Within GGA-PBEsol, BaO3Pd (No. 12) is found to have a theoretical band gap of 1.44 eV.